Simulation summary

NbC (Fm-3m), Ge migration by the vacancy mechanism, on Nb's site, paired with a vacancy of Nb, rich limits set by the pure elements or spontaneous vacancies, ignoring other compounds by optB86b-vdW on r²SCAN geometries (remark: the same calculation in r2SCAN missed its lab check; diffusion in real samples may be far faster) -> activation energy of diffusion with equilibrium vacancies (Nb-rich) 7.84 eV, activation energy of diffusion with equilibrium vacancies (C-rich) 7.71 eV
GaAs, Ga–S complex (Ga_As–S_As), q = 0, point group Cs by DFT (r2SCAN) -> mean distance from S to 4 Ga neighbours (for the defect's S, 64-site cell, one k-point) 2.482 Å, net spin moment 1 μB
anatase TiO2:Bi,F (1 Bi replacing Ti, 1 F replacing O, 16-formula-unit cell), lowest-energy config. found, stress = 0, SG Pm, ideal anatase axes a ≤ b by DFT (PBEsol) (remark: the same calculation in r2SCAN+rVV10 missed its lab check; functionals give different space groups; the cell is polar, so this may be a frozen ferroelectric's response) -> soft-mode frequency along a 228 cm-1, soft-mode frequency along b 234 cm-1, soft-mode frequency along c 249 cm-1, soft-mode share of the ionic permittivity along a 0.28, soft-mode share of the ionic permittivity along b 0.33, soft-mode share of the ionic permittivity along c 0.11
WC (#187), Fe impurity, rich limits from the elemental reference phases or the onset of spontaneous vacancy formation, neglecting secondary compound phases by optB86b-vdW on r²SCAN geometries (remark: not checked against measurements) -> equilibrium activation energy of diffusion as an interstitial, from its most stable site (W-rich) 6.78 eV, equilibrium activation energy of diffusion as an interstitial, from its most stable site (C-rich) 7.27 eV
reaction IrCp(CO)2* → Ir(CO)2* + (Cp)* on Ir(111) precovered with 3.7 NH per nm², slab area 1.61 × 10⁻¹⁴ cm² per cell by harmonic transition-state theory on optB88-vdW//rev-vdW-DF2 (remark: the same calculation in rev-vdW-DF2 missed its lab check on clean surfaces' barriers; the layer has a lower arrangement that the search missed; the search may have missed a lower arrangement of the layer; may be too fast, as any rise to the separated fragments isn't counted) -> log10 of the reaction probability per collision from the gas (300 °C, if the layer doesn't block it) 0.0
monoclinic HfO2 (#14), Nb–Si complex (Nb_Hf–Si_Hf), spin magnetic moments of 1 and 0 μB in charge states +2 and +1, respectively by DFT (r2SCAN) (remark: the same atoms are lower as another defect; one charge would lose its carrier to a band) -> mass-weighted displacement ΔQ between the charge states (+2/+1) 2.88 amu^½ Å, largest displacement of an atom between the charge states (+2/+1) 0.22 Å
alpha-cristobalite SiO2 (101) surface carrying 4.9 × 10¹⁴ single silanols/cm², band of the bend of OH bonded to Si (mixed with the Si-O stretch of OH bonded to Si; motion of the slab's own bonds; the lower in wavenumber of 2 such; 2 modes per cell) at the reacting site after the step O-SiMe3* + AlCl3 → O-AlCl2* + SiMe3Cl (earlier: SiMe3(NMe2) binds at O-H and loses NMe2 as HNMe2), computational cell 1.6 nm² in area by r²SCAN+rVV10 (remark: the product may have lower forms) -> share of the named motion in the band 49 %
beta-Ga2O3, C–vacancy complex (C_O–V_O), 4-fold Ga-coordinated O site (mean distance 2.01 Å) and 3-fold Ga-coordinated O site (mean distance 1.87 Å), total magnetic moment 1 μB for q = +3 and 0 μB for q = +2 by HSE06 + one-dimensional multiphonon theory (remark: one charge is never the lowest (negative U); the pair isn't bound at some charges; other routes probably dominate; depends on where the coupling is taken; such values missed their lab check badly, and real capture can be far faster) -> direct multiphonon capture cross-section at 300 K (electron capture at charge +3) 1e-20 cm², direct multiphonon capture cross-section at 150 K (electron capture at charge +3) 1.1e-21 cm², direct multiphonon capture cross-section at 450 K (electron capture at charge +3) 1e-19 cm², direct multiphonon capture coefficient at 300 K (electron capture at charge +3) 2.3e-13 cm³/s, activation energy of the capture cross-section near 300 K (electron capture at charge +3) 0.13 eV
wurtzite GaN (P63mc), B on Ga's site next to interstitial Ga, charge 0, spin 1/2, about Cs symmetry, nucleus: Ga with 3 N at 1.93 to 1.95 Å and 1 B at 2.02 Å, 2.74 Å from the atom with the most spin by hybrid DFT (HSE06) (remark: the isotropic part lacks core polarization) -> principal ⁶⁹Ga hyperfine value (smallest in size) 834 MHz, principal ⁶⁹Ga hyperfine value (middle in size) 835 MHz, principal ⁶⁹Ga hyperfine value (largest in size) 1021 MHz
amorphous Ga-Zn oxide (Ga:Zn = 2:1), Ga atom (neighbours O at 1.80, 1.83 and 1.91 Å; H at 1.68 Å; nearest metal Ga at 2.71 Å; 1.68 Å from the defect) at an O vacancy holding one H (charge +1; as H on metal; the missing O was bonded to 3 Ga; nearest metals Ga at 1.6 Å, Ga at 2.2 Å, Ga at 2.7 Å, Zn at 3.2 Å and Ga at 3.5 Å) by r²SCAN ΔSCF (remark: not checked against measurements; a learned potential made the glass; without the cell's charged background, about 0.2 eV higher per unit of positive charge) -> core-level Ga 2p binding-energy shift (relative to its element's mean in the defect-free film) 0.36 eV
amorphous oxide with a metal composition of In:Ga:Zn = 2:1:2, In atom (bonded to 5 O; 3.17 Å from the defect) at interstitial H (charge -1; as H on metal; nearest metals Zn at 1.7 Å, Zn at 1.7 Å, In at 3.2 Å, In at 3.2 Å and Zn at 3.5 Å) by DFT (r2SCAN) (remark: such values missed their lab check, which had only other elements; a learned potential made the glass; usually not the lowest form at this charge) -> quadrupole coupling C_Q of ¹¹⁵In 308 MHz, field-gradient asymmetry η 0.38
gas-phase ion-pair formation e⁻ + Hf(OMe)4(OMe2) → Hf(OMe)3(OMe2)⁺ + OCH3⁻ + e⁻ by r²SCAN-D4//ωB97X-D3(BJ) (remark: not checked against measurements) -> thermochemical threshold energy at 0 K 7.63 eV